Simulation summary

hafnium disulphide (Pa-3) / PBE+D3(BJ) / ΔE vs. 1T structure 242.4 meV atom⁻¹
tin(IV) selenide (Pa-3) / MACE-MPA-0 (machine-learned potential) (remark: doubtful: it includes the strain energy of another functional's geometry) / ΔE vs. 1T structure 206.7 meV atom⁻¹
platinum(IV) selenide (Pa-3) / r2SCAN+rVV10 (remark: doubtful: it includes the strain energy of another functional's geometry) / ΔE vs. 1T structure 208.4 meV atom⁻¹